DFT-PBEsol gives the (100) surface of SiC [Pmma] (7.5 Å film) an E_vac − E_F of 4.73 eV. Measurements on SiC (4H, P63mc) find a work function of 4.5 eV.